Calculated properties

At the GGA-PBE level, Fe3Co2Ni (P-3m1, no. 164) shows a second-order elastic constant C13 of 103.3 GPa, a second-order elastic constant C33 of 333.2 GPa, a second-order elastic constant C44 of 42.71 GPa, a maximum local spin moment of 2.798 μB, a ν_VRH of 0.403 and a polycrystalline longitudinal sound velocity of 5.332 km s⁻¹. According to GGA-PBEsol, ordered Cd0.2Hg0.2Zn0.6S (R3m, no. 160) has a second-order elastic constant C13 of 47.17 GPa, a second-order elastic constant C33 of 131.0 GPa and a second-order elastic constant C44 of 19.11 GPa. According to DFT-LDA, ordered Cd0.4Zn0.6S0.6Se0.4 (R3m, no. 160) has a second-order elastic constant C13 of 47.43 GPa, a second-order elastic constant C33 of 131.1 GPa and a second-order elastic constant C44 of 21.07 GPa. According to GGA-PBEsol, ZnSiCS (R3m, no. 160) has a second-order elastic constant C13 of 64.45 GPa, a second-order elastic constant C33 of 313.9 GPa and a second-order elastic constant C44 of 65.79 GPa. At the GGA-PBEsol level, In2Al3P3As2 (R3m) shows a second-order elastic constant C13 of 39.78 GPa, a second-order elastic constant C33 of 138.0 GPa, a second-order elastic constant C44 of 31.96 GPa, a ν_VRH of 0.283, an empirically estimated Vickers hardness of 5.557 GPa and a polycrystalline longitudinal sound velocity of 5.555 km s⁻¹. According to GGA-PBE, ordered Hg0.5Zn0.5Se0.5Te0.25S0.25 (R3m, no. 160) (remark: doubtful) has a second-order elastic constant C13 of 30.25 GPa, a second-order elastic constant C33 of 86.46 GPa and a second-order elastic constant C44 of 16.25 GPa. At the GGA-PBEsol level, SrInAs (P3m1) shows a second-order elastic constant C13 of 28.04 GPa, a second-order elastic constant C33 of 49.50 GPa and a second-order elastic constant C44 of 28.47 GPa. According to GGA-PBEsol, ordered In0.6Ga0.2Al0.2P (R3m, no. 160) has a second-order elastic constant C13 of 40.49 GPa, a second-order elastic constant C33 of 141.8 GPa, a second-order elastic constant C44 of 32.78 GPa, a ν_VRH of 0.281, an empirically estimated Vickers hardness of 5.617 GPa and a polycrystalline longitudinal sound velocity of 5.363 km s⁻¹. According to GGA-PBEsol, MgInAlO4 (R3m, no. 160) has a second-order elastic constant C13 of 115.3 GPa, a second-order elastic constant C33 of 268.0 GPa, a second-order elastic constant C44 of 70.02 GPa, a ν_VRH of 0.323, a polycrystalline longitudinal sound velocity of 7.260 km s⁻¹ and a polycrystalline transverse sound velocity of 3.713 km s⁻¹. At the GGA-PBEsol level, YSc2InN4 (I-4m2, no. 119) shows a second-order elastic constant C13 of 114.5 GPa, a second-order elastic constant C33 of 348.9 GPa and a second-order elastic constant C44 of 134.8 GPa. According to DFT-LDA, ScSbSeTe2 (R3m, no. 160) has a second-order elastic constant C13 of 21.50 GPa, a second-order elastic constant C33 of 57.54 GPa, a second-order elastic constant C44 of 24.91 GPa and a ν_VRH of 0.243. According to PBE+D3(BJ), ordered NiSe0.5Te0.5 (P4mm, no. 99) has a second-order elastic constant C13 of 30.85 GPa, a second-order elastic constant C33 of 78.85 GPa, a second-order elastic constant C44 of 28.87 GPa and a ν_VRH of 0.262. According to GGA-PBEsol, ordered ZnS0.8Se0.2 (R3m, no. 160) has a second-order elastic constant C13 of 44.45 GPa, a second-order elastic constant C33 of 141.6 GPa and a second-order elastic constant C44 of 27.99 GPa. At the PBE+D3(BJ) level, MoSeTe (P63mc, no. 186) shows a second-order elastic constant C13 of 15.68 GPa, a second-order elastic constant C33 of 71.95 GPa, a second-order elastic constant C44 of 26.88 GPa and a ν_VRH of 0.193. According to PBE+D3(BJ), ordered InSe0.5S0.5 (P-6m2, no. 187) has a second-order elastic constant C13 of 14.99 GPa, a second-order elastic constant C33 of 37.06 GPa and a second-order elastic constant C44 of 11.16 GPa. At the GGA-PBEsol level, ordered Sc0.5In0.5N (P3m1, no. 156) shows a second-order elastic constant C13 of 106.9 GPa, a second-order elastic constant C33 of 158.3 GPa and a second-order elastic constant C44 of 48.81 GPa. At the GGA-PBEsol level, ordered In0.2Al0.8P0.4As0.6 (R3m, no. 160) shows a second-order elastic constant C13 of 39.93 GPa, a second-order elastic constant C33 of 143.2 GPa and a second-order elastic constant C44 of 33.43 GPa. At the GFN1-xTB (tight binding) level, GeSi11 (P-4m2, no. 115) shows a second-order elastic constant C13 of 61.13 GPa, a second-order elastic constant C33 of 126.3 GPa and a second-order elastic constant C44 of 56.45 GPa. At the GGA-PBEsol level, LaSc2BiO6 (R3, no. 146) shows a second-order elastic constant C13 of 71.95 GPa, a second-order elastic constant C33 of 148.9 GPa and a second-order elastic constant C44 of 64.47 GPa. According to PBE+D3(BJ), InGaSe2 (R3m) has a second-order elastic constant C13 of 12.62 GPa, a second-order elastic constant C33 of 36.66 GPa, a second-order elastic constant C44 of 11.51 GPa and a ν_VRH of 0.249. According to PBEsol+D3, ordered Mg0.5Zn0.5Se (R3m, no. 160) has a second-order elastic constant C13 of 40.87 GPa, a second-order elastic constant C33 of 97.74 GPa and a second-order elastic constant C44 of 14.14 GPa. According to GGA-PBE, Ti3Pt3Ge2Si (P3m1, no. 156) has a second-order elastic constant C13 of 101.2 GPa, a second-order elastic constant C33 of 266.3 GPa and a second-order elastic constant C44 of 54.64 GPa. According to PBE+D3(BJ), ordered ZrSnS3.5Se0.5 (P3m1, no. 156) has a second-order elastic constant C13 of 11.98 GPa, a second-order elastic constant C33 of 38.37 GPa, a second-order elastic constant C44 of 9.18 GPa and a ν_VRH of 0.248. According to r2SCAN meta-GGA, YSc3InN5 (I4mm) has a second-order elastic constant C13 of 115.9 GPa, a second-order elastic constant C33 of 353.3 GPa and a second-order elastic constant C44 of 144.8 GPa. According to GGA-PBE, ScAlSb2 (R3m, no. 160) has a second-order elastic constant C13 of 31.99 GPa, a second-order elastic constant C33 of 83.03 GPa, a second-order elastic constant C44 of 3.26 GPa and a ν_VRH of 0.401. At the GGA-PBEsol level, ordered Mg0.25Cd0.25Zn0.5O (R3m, no. 160) shows a second-order elastic constant C13 of 87.53 GPa, a second-order elastic constant C33 of 223.4 GPa, a second-order elastic constant C44 of 24.39 GPa and a ν_VRH of 0.380. According to GGA-PBEsol, ordered Ga0.2Al0.8Sb (R3m, no. 160) has a second-order elastic constant C13 of 28.65 GPa, a second-order elastic constant C33 of 103.0 GPa, a second-order elastic constant C44 of 25.91 GPa, a ν_VRH of 0.269, an empirically estimated Vickers hardness of 4.416 GPa and a polycrystalline longitudinal sound velocity of 4.547 km s⁻¹. According to PBE+D4, ordered In0.8Al0.2P (R3m, no. 160) has a second-order elastic constant C13 of 38.70 GPa, a second-order elastic constant C33 of 131.6 GPa and a second-order elastic constant C44 of 29.43 GPa. According to DFT-LDA, ScGe2SbTe5 (P3m1) has a second-order elastic constant C13 of 30.56 GPa, a second-order elastic constant C33 of 77.04 GPa and a second-order elastic constant C44 of 38.49 GPa. At the GGA-PBEsol level, Mg2CdZnO4 (P4mm) shows a second-order elastic constant C13 of 119.5 GPa, a second-order elastic constant C33 of 202.5 GPa and a second-order elastic constant C44 of 76.43 GPa. According to PBE+D3(BJ), InGaSSe (R3m) has a second-order elastic constant C13 of 11.65 GPa, a second-order elastic constant C33 of 36.93 GPa, a second-order elastic constant C44 of 11.58 GPa and a ν_VRH of 0.243. According to GGA-PBEsol, ScTaO4 (I-4m2) has a second-order elastic constant C13 of 124.0 GPa, a second-order elastic constant C33 of 189.0 GPa, a second-order elastic constant C44 of 32.71 GPa and a ν_VRH of 0.358.